tetragonal PbTiO$_{3}$ ((001) plane strained biaxially by +2.4%) was studied in GW (G0W0@PBE), where its calculated smallest direct gap equals 3.559 eV.
Within PET-OMAD-S (machine-learned potential), Ge5Si [P3m1] (+1.5% biaxial strain in the (11-20) plane) is found to have a volume of 22.7 Å³/atom.
Within DFT-LDA, hexagonal close-packed Na (remark: without LO-TO splitting) is found to have a highest zone-center phonon of 133 cm-1.
Within DFT (PBEsol), hcp Y [P63/mmc] is found to have a resistivity at 300 K of 51.2 μΩ cm. In experiments on it, the resistivity is 57 μΩ cm (hcp, 293 K).
Within DFT (PBEsol), GaAl2P2As [P3m1] (remark: without LO-TO splitting) is found to have a highest zone-center phonon of 425 cm-1.
WMoGeSi [P3m1] was studied in DFT (PBEsol), where its density of states within about 0.2 eV of the Fermi level equals 0.355 states/eV per atom, its mean Fermi velocity equals 4.202 10⁵ m/s, its shear modulus (Hill average) equals 110.9 GPa, its Young's modulus (Hill average) equals 283.8 GPa, its elastic constant C11 equals 285.8 GPa and its elastic constant C12 equals 136.0 GPa.
zinc-blende ZnSe [F-43m] (-1.6% biaxial strain in the (001) plane) was studied in DFT (PBEsol), where its bulk modulus equals 70 GPa. In the lab, unstrained ZnSe (zincblende, F-43m) shows a bulk modulus of 62.4 GPa.
Within DFT (PBEsol), MoRuN [P4/nmm] (on the lattice of TaRuN) is found to have a resistivity times mean free path, ρλ (along c) of 14.89 10⁻¹⁶ Ω m².